Simulation summary

formula; symmetry; method; result
InIrO4; P2/c; HSE; calculated minimum direct band gap 0.81 eV
Li2Ba4Cd3P6; Cmcm; r2SCAN+rVV10; "11 component of the elastic stiffness tensor in Voigt notation 105 GPa; 12 component of the elastic stiffness tensor in Voigt notation 32.8 GPa; 13 component of the elastic stiffness tensor in Voigt notation 28.9 GPa; 22 component of the elastic stiffness tensor in Voigt notation 91.3 GPa; 23 component of the elastic stiffness tensor in Voigt notation 22.6 GPa; 33 component of the elastic stiffness tensor in Voigt notation 98.2 GPa"
UBaLiN3; P2_1/m; r²SCAN; "avg. Bader vol. (Li) 2.8 Å3; avg. Bader vol. (Ba) 26.2 Å3; avg. Bader vol. (U) 15.9 Å3; avg. Bader vol. (N) 17.0 Å3"
Ni3AgO2F6; P-3m1; r2SCAN+U; formation energy from the elements -1.55 eV per atom
CaMgCu2Ga2; P-3m1; r²SCAN; "dNN(Cu–Ga) 2.46 Å; dNN(Mg–Cu) 2.75 Å; dNN(Ca–Ga) 3.20 Å"
RhNi2Te4; P-1; r²SCAN; "Ni 3d electron count per atom (filled states) 8.9; normalized first moment of the occupied Ni 3d projected density of states about EF -2.03 eV; Rh 4d electron count per atom (filled states) 8.3; normalized first moment of the occupied Rh 4d projected density of states about EF -2.79 eV; Te 5s electron count per atom (filled states) 1.8; normalized first moment of the occupied Te 5s projected density of states about EF -12.03 eV"
Lu5Si3; P63/mcm; r²SCAN; density of states at the Fermi level 0.46 per eV per atom
Sn6RhLa2; Amm2; r²SCAN; "orbital-resolved DOS at EF for La 5d (eV⁻¹ per La atom) 0.63; orbital-resolved DOS at EF for La 4f (eV⁻¹ per La atom) 0.068; orbital-resolved DOS at EF for Rh 4d (eV⁻¹ per Rh atom) 0.48; orbital-resolved DOS at EF for Sn 5s (eV⁻¹ per Sn atom) 0.021; orbital-resolved DOS at EF for Sn 5p (eV⁻¹ per Sn atom) 0.31"